Computed values

hybrid DFT (HSE06) predicts that SrPdAs in No. 194 has a calculated bandgap energy of 0.00 eV.
HISS+SOC gives CuGaGe in No. 216 a calculated bandgap energy of 0.00 eV.
HSE12s predicts that Cs2FeH4 in No. 139 has a calculated bandgap energy of 0.00 eV.
optB88-vdW predicts that the FeCo4 (0001) surface in No. 166 (film thickness 8.0 Å) has a calculated bandgap energy of 0.00 eV.